Simulation summary

[r2SCAN+rVV10] polar orthorhombic (Pca21) HfO2 with Sr on 3.12% of the cation sites and compensating vacancies on 1.56% of the O sites, (001) epitaxial film, -3% biaxial strain, alloy modeled by one Hf31SrO63 SQS (remark: not checked against measurements): direction-averaged clamped-strain static permittivity = 19.3, clamped out-of-plane dielectric constant of the film (static) = 21.3, mean electronic dielectric constant = 4.71, long-axis (a) static dielectric constant, strain-clamped = 17.1, static dielectric constant along b at fixed strain = 19.4, static dielectric tensor component ε_33 at fixed strain, with 3 along the polar axis c = 21.3
[BEEF-vdW on rev-vdW-DF2 geometries] bare Mo(110) surface, ordered monolayer of the carboxylic acid C13H23F3O2 (R-COOH → RCOO* + ½ H2, R = 12,12,12-trifluorododecyl), 4.09 molecules/nm², 2 per cell (remark: not checked against measurements): substrate work function before coating = 4.80 eV
[scalar-relativistic PBE0] an isolated pair of neutral Mg and Pt atoms, lowest electronic state found, relative to the separate atoms (remark: not checked against measurements): interaction energy ΔE_int at 0.6 Å = 761.1 eV, interaction energy ΔE_int at 0.7 Å = 448.6 eV, interaction energy ΔE_int at 0.8 Å = 275.3 eV
[PBE0-D3(BJ)//ωB97X-D3(BJ)] gas-phase dissociative electron attachment e⁻ + In(allyl)Me2 → InMe2⁻ + allyl (remark: not checked against measurements): reaction threshold energy from thermochemistry at 0 K = 0.80 eV
[HSE06 hybrid DFT] InGaZnO4 (indium gallium zinc oxide) [P2/m, #10], P_O, ordered cation arrangement, at the O site with 3 In and 1 Zn nearest neighbours, mean distance 2.12 Å, net magnetization 0 μB in charge state +7 and 1 μB in charge state +6, metastable structure in charge state +7 (remark: it has rearranged away from the named sites; one charge is never the lowest (negative U); an unsure charge correction; one vibration describes it poorly; from an extrapolated curve; such barriers missed their lab check, and real ones can be far lower): classical barrier for electron capture at charge state +7 (configuration-coordinate diagram) = 0.17 eV, Marcus electron-capture barrier, q = +7 = 0.14 eV, Marcus barrier for hole capture in charge state +6 = 0.13 eV
[r2SCAN+rVV10] isobutene adsorbed on α-cristobalite SiO2(101) with 4.9 single silanols per nm², molecular adsorption, coverage 0.61 nm⁻²: surface deformation energy = 0.07 eV, adsorbate contribution to the deformation energy = 0.00 eV, interaction energy between the distorted adsorbate and distorted surface = -0.60 eV, non-local dispersion part of the adsorption energy = -0.22 eV
[r2SCAN meta-GGA] In2O3 in the Ia-3 structure with 3.12% substitution of In by Ga (9.5×10²⁰ cm⁻³), neutral dopants periodically arranged on sites of symmetry -3 with 6-fold oxygen coordination, undoped lattice constants from r2SCAN, SOC omitted (remark: not checked against measurements; another form is close in energy, and other methods may prefer it): free carriers per dopant in the host bands = 0.00
[HSE06 at r2SCAN's lattice] alpha-Al2O3 [R-3c], C on Al's site next to Ca on Al's site, charge 0, C1 symmetry, local vibrational mode: the 2nd highest of 3 (remark: its lab check passed, but had no case like this): harmonic frequency = 1405 cm⁻¹
[PBE0-D3(BJ)] gaseous Te(hmds)2, hmds: bis(trimethylsilyl)amido: electric dipole moment = 0.22 D, energy of the highest occupied molecular orbital = -5.45 eV, computed ε_LUMO − ε_HOMO = 4.76 eV, vibrational zero-point energy = 1204.0 kJ/mol, S°(298 K) = 843 J/(mol K), harmonic frequency of the strongest IR band = 866 cm⁻¹
[B2GP-PLYP-D3(BJ)//ωB97X-D3(BJ)] gaseous Ir(NH2), name: amidoiridium (remark: not checked against measurements; spin-contaminated): vertical first electron affinity = 0.68 eV, adiabatic electron affinity (AEA) = 0.91 eV, VDE (anion) = 1.08 eV
[LAK + Landauer transport] O interstitial at the asymmetric 86° (8 -9 1 5)/(4 -3 -1 -15) grain boundary in hcp Ru, site 3 of 143, sorted from most to least stable with an ML potential, 0.97 solute atoms nm⁻² (remark: the same calculation in r2SCAN missed its lab check on pure metals' clean boundaries): change in specific resistance relative to the clean grain boundary = 0.015 fΩ m², specific resistance = 0.837 fΩ m², 1 − T̄ for electrons incident from the (8 -9 1 5) grain (T̄ = mean transmission probability) = 55.0 %, 1 − T̄ for electrons incident from the (4 -3 -1 -15) grain (T̄ = mean transmission probability) = 60.8 %, Landauer–Büttiker conductance per unit area = 0.6922 ×10¹⁵ S/m²
[DD-RSH-CAM] HfO2 (hafnium oxide) [Pca21, #29], Ag_i (remark: a further charge may be stable; a lower state may be missing; the carriers may be the host's own; this method missed its lab check): q_max (stable charge states) = 3 e, minimum stable charge q_min = -1 e
[PBEsol (partly with r2SCAN force constants) + T-matrix and Boltzmann transport] β-Si3N4 [P63/m, #176], Mg_i, charge state +2, free-carrier scattering neglected, directionally averaged (remark: the same calculation in r2SCAN missed its lab check on dopants that give free carriers; the defect's scattering is probably a little low; this method makes the pure crystal's conductivity far too high; rough, as an atom is too loosely held to be harmonic): phononic thermal conductivity at 300 K with 1 × 10¹⁷ defects per cubic centimeter = 163 W/m-K, lattice thermal conductivity (LTC) with 1 × 10^18 defects/cm^3 at T = 300 K = 162 W/m-K, lattice thermal conductivity (LTC) with 1 × 10^19 defects/cm^3 at T = 300 K = 155 W/m-K, phonon thermal conductivity at 300 K and a defect density of 1 × 10²⁰ cm⁻³ = 117 W/m-K, κ_L at 300 K with 1 × 10²¹ defects/cm³ = 48.3 W/m-K
[LC-ωPBE-D3(BJ)/SMD//B3LYP-D4] aqueous-phase H2O2 oxidation of the Si-H bond in Si(OH)F2-H, 3 extra explicit H2O, [etchant] = 1 M, multistep oxidation pathway (remark: this method missed its lab check; the change with temperature is unreliable): log10 of the reaction rate per bond in 1/s from the Eyring equation at 80 °C with 1 M etchant = -5.6
[transition-state theory on r2SCAN+rVV10] methyl-terminated OSG (SiCOH) with Me/Si ≈ 0.67 (Si27C18O45H54 cell), reaction Si-O + H2O → Si-OH + H-O of one molecule with one Si-O bond, for a single site chosen for its low-energy product, bond length 1.64 Å, the Si under attack bound to 3 O and 1 C and the departing O to 2 Si at 140° to that bond (remark: not checked against measurements; the glass is a bond-switching model; may be several orders of magnitude too high; no tunnelling or back reaction): log₁₀ of the elementary-step rate constant in s⁻¹ once the molecule has reached the bond, at 25 °C = -15.4, log10(r/s⁻¹) for the per-bond rate r at 25 °C and an equilibrium gas pressure of 1 bar = -16.3
[HSE06 on r2SCAN+rVV10 geometries] layered hexagonal AlN alloyed with Zn and Si (8.33% and 8.33% of the cation sublattice, respectively), flat layers imposed, 0% biaxial strain relative to the wurtzite phase's (0001) plane, one Al40Zn4Si4N48 SQS cell (remark: not checked against measurements): energy difference from the wurtzite film, E − E_film(wurtzite) = 454.4 meV per formula unit
[rev-vdW-DF2 on r2SCAN+rVV10 geometries] single Zn atom on free-standing graphene with a six-atom vacancy (one ring removed) whose 6 edge atoms are each terminated by one F (remark: the same calculation in r2SCAN+rVV10 missed its lab check; a lower state that displaces an atom of the sheet isn't counted; a site away from the opening is lower): adsorption energy at the most stable site, relative to the isolated atom (positive = bound) = 0.08 eV, energy relative to an adatom on the pristine sheet at its deepest site = 0.05 eV
[r2SCAN-D4//ωB97X-D3(BJ)] H-atom loss on electron ionization of gaseous H2CS (products: HCS⁺ + H + 2 e⁻) (remark: not checked against measurements): reaction threshold energy from thermochemistry at 0 K = 11.57 eV
[HSE06 + transition-state theory with r2SCAN prefactors] O vacancy in amorphous In–Ga–Zn–O with a cation ratio In:Ga:Zn of 10:1:1, sample #7, 177 atoms (remark: a learned potential made the glass; not checked against measurements; the highest saddle's energy is only estimated; corrected for the glass's own relaxation): log10 of the effective defect diffusivity in cm²/s at 300 °C, Fermi level at the conduction band minimum, including trapping at charge 0 = -12.3, log10 of the effective defect diffusivity in cm²/s at 400 °C, Fermi level at the conduction band minimum, including trapping at charge 0 = -10.8
[PBE0-D3(BJ)//ωB97X-D3(BJ)] bimolecular gas-phase addition step H2O + WOCl4 → W(OH)2Cl4 (remark: not checked against measurements): Δ_rH(298 K) = 5.2 kJ/mol
[r2SCAN + harmonic transition-state theory] Ti [P63/mmc, #194], nitrogen diffusing interstitially, along the fastest direction [001], p(N2) = 1 bar, assuming a dilute solution and no compound formation (remark: this method missed its lab check on diffusivities; beyond the dilute limit, so only a formal value): base-10 logarithm of the permeability in atoms per meter per second at 100 °C = 42.1, base-10 logarithm of the permeability in atoms per meter per second at 400 °C = 31.5, base-10 logarithm of the permeability in atoms per meter per second at 800 °C = 26.7
[ωB97M(2) with measured sublimation enthalpies] solid tungsten formation via WF6(g) + 3/2 SiH2I2(g) → W(s) + 3/2 SiF4(g) + 3 HI(g) (remark: the same calculation in ωB97M-V missed its lab check): enthalpy of reaction at 298 K = -3.84 eV
[CCSD(T)//ωB97X-D3(BJ)] gas-phase ion-pair formation e⁻ + SiH2(NCMe) → SiH2⁻ + MeCN⁺ + e⁻, NCMe: acetonitrile (remark: not checked against measurements): reaction threshold energy from thermochemistry at 0 K = 11.89 eV
[r2SCAN-D4//ωB97X-D3(BJ)] gas-phase ion-pair process e⁻ + Hf(OH)4 → Hf(OH)3⁺ + OH⁻ + e⁻ (remark: not checked against measurements): reaction threshold energy from thermochemistry at 0 K = 10.34 eV